Computed values

Task: estimate the harmonic transition-state theory on r2SCAN+rVV10//rev-vdW-DF2 result for the reaction Al(CH3)3* → Al(CH3)2* + CH3* on Al-terminated θ-CuAl2(001) precovered with 3.8 (Cp) per nm² (1.83 nm² cell) (remark: the same calculation in rev-vdW-DF2 missed its lab check on clean surfaces' barriers; the barrier may be far too high, as the path may not begin at the reactant's lowest pose; the surface itself rearranges; the layer rearranges into a higher form than its reference, and a lower one may exist; the search may have missed a lower arrangement of the layer).
Answer: log10 of the reactive sticking coefficient at 300 °C, neglecting site blocking by the layer -11.9

Task: estimate the harmonic transition-state theory on rev-vdW-DF2 result for the reaction Co(tmeda)Cl2* → Co(CH3N(CH2)CH2CH2N(CH3)CH3)Cl2* + H* on Co/Si-terminated CoSi(100) precovered with 6.4 Cl per nm² (1.56 nm² cell, tmeda: tetramethylethylenediamine) (remark: this method missed its lab check on clean surfaces' barriers; the barrier may be too low, as DFT didn't follow the whole path; any barrier to entering the layer is left out; may be too fast, as any rise to the separated fragments isn't counted).
Answer: log10 of the reactive sticking coefficient at 300 °C, neglecting site blocking by the layer -5.9

Task: estimate the harmonic transition-state theory on RPBE//rev-vdW-DF2 result for the reaction Ta(CH₃)₃Cl₂* → Ta(CH₃)₃Cl* + Cl* on Si-terminated TaSi₂(10-12) precovered with 7.9 Cl per nm² (1.53 nm² cell) (remark: the layer has a lower arrangement that the search missed; the surface itself rearranges; counts from the reactant's rearranged layer; the top may be too high, as its layer is in a higher form than the reactant's; may include a further rebuilding of the surface; no saddle was found on the path; may be too fast, as any rise to the separated fragments isn't counted).
Answer: log10 of the reactive sticking coefficient at 300 °C, neglecting site blocking by the layer -21.3

Q: What does harmonic transition-state theory on rev-vdW-DF2 give for MoO₂Br₂(ads) → MoOBr₂(ads) + O(ads) on Mo₃Si(110) (Si termination, H precoverage 14.8 nm⁻²) (1.35 nm² cell) (remark: this method missed its lab check on clean surfaces' barriers; the barrier may be too high, as the path starts above the reactants' lowest state; the layer rearranges into a higher form than its reference, and a lower one may exist; may be too fast, as any rise to the separated fragments isn't counted)?
A: The log10 of the reactive sticking coefficient at 300 °C, neglecting site blocking by the layer is 0.0.

Q: What does harmonic transition-state theory on r2SCAN+rVV10//rev-vdW-DF2 give for Rh(acac)(CO)₂* → Rh(acac)(CO)* + CO* (acac = acetylacetonate) on Rh(111) with a preadsorbed CH₃ layer of 6.4 per nm² (1.57 nm² cell, acac: acetylacetonate) (remark: the same calculation in rev-vdW-DF2 missed its lab check on clean surfaces' barriers; any barrier to entering the layer is left out; the slab's lower magnetic state isn't used; may be too fast, as any rise to the separated fragments isn't counted)?
A: The log10 of the reactive sticking coefficient at 300 °C, neglecting site blocking by the layer is 0.0.

Task: estimate the harmonic transition-state theory on rev-vdW-DF2 result for the splitting of surface-bound H₂O into surface-bound OH and H on the ruthenium (0001) surface already carrying 1.9 cyclopentadienyl ligands per square nanometer (1.59 nm² cell) (remark: this method missed its lab check on clean surfaces' barriers; any barrier to entering the layer is left out).
Answer: log10 of the reactive sticking coefficient at 300 °C, neglecting site blocking by the layer -2.9

Task: estimate the harmonic transition-state theory on RPBE//rev-vdW-DF2 result for the reaction Ir(MeCp)(chd)* → Ir(cyclo[C(CH2)CHCHCHCH])(chd)* + H* on Ir(211) precovered with 7.7 CO per nm² (1.82 nm² cell, chd: 1,3-cyclohexadiene) (remark: any barrier to entering the layer is left out; may be too fast, as any rise to the separated fragments isn't counted).
Answer: log10 of the reactive sticking coefficient at 300 °C, neglecting site blocking by the layer -44.8

Task: estimate the harmonic transition-state theory on r2SCAN+rVV10//rev-vdW-DF2 result for MoH2Cp2* → MoH2(Cp)* + (Cp)* on Mo(110) at an O precoverage of 11.4 nm⁻² (1.75 nm² cell) (remark: the same calculation in rev-vdW-DF2 missed its lab check on clean surfaces' barriers; the layer has a lower arrangement that the search missed; the barrier may be far too high, as the path may not begin at the reactant's lowest pose; the saddle has no imaginary mode on a rigid slab; the layer rearranges into a higher form than its reference, and a lower one may exist; may be too fast, as any rise to the separated fragments isn't counted).
Answer: log10 of the reactive sticking coefficient at 300 °C, neglecting site blocking by the layer 0.0

Task: estimate the harmonic transition-state theory on RPBE//rev-vdW-DF2 result for the elementary step Si₂H₆* → SiH₃SiH₂* + H* on tetragonal WSi₂(112) (Si termination) with CO pre-adsorbed at 9.6 per nm² (1.24 nm² cell) (remark: the layer has a lower arrangement that the search missed; the surface itself rearranges; counts from the reactant's rearranged layer; the search may have missed a lower arrangement of the layer; may include a further rebuilding of the surface; the layer is metastable).
Answer: log10 of the reactive sticking coefficient at 300 °C, neglecting site blocking by the layer -21.4

Q: What does harmonic transition-state theory on RPBE//rev-vdW-DF2 give for the reaction IrCl(CO)3* → Ir(CO)3* + Cl* on Al/Ir-terminated IrAl(110) precovered with 3.9 C2H5 per nm² (1.02 nm² cell) (remark: the saddle has no imaginary mode on a rigid slab; any barrier to entering the layer is left out; may be too fast, as any rise to the separated fragments isn't counted)?
A: The log10 of the reactive sticking coefficient at 300 °C, neglecting site blocking by the layer is -7.3.

Task: estimate the harmonic transition-state theory on optB88-vdW//rev-vdW-DF2 result for the reaction Co(EtCp)2* → Co(cyclo[C(CHCH3)CHCHCHCH])(EtCp)* + H* on Si-terminated CoSi2(111) precovered with 4.0 CH3 per nm² (1.49 nm² cell) (remark: the same calculation in rev-vdW-DF2 missed its lab check on clean surfaces' barriers; any barrier to entering the layer is left out; may be too fast, as any rise to the separated fragments isn't counted).
Answer: log10 of the reactive sticking coefficient at 300 °C, neglecting site blocking by the layer -2.2

Task: estimate the harmonic transition-state theory on optB88-vdW//rev-vdW-DF2 result for SiH₄* → SiH₃* + H* on Si-terminated C54-TiSi₂(111) with preadsorbed N(CH₃)₂ at 3.7 nm⁻² (1.36 nm² cell) (remark: the same calculation in rev-vdW-DF2 missed its lab check on clean surfaces' barriers; the barrier may be far too high, as the top wasn't joined to the reactant; any barrier to entering the layer is left out; no saddle, as the path falls straight to the products).
Answer: log10 of the reactive sticking coefficient at 300 °C, neglecting site blocking by the layer -6.1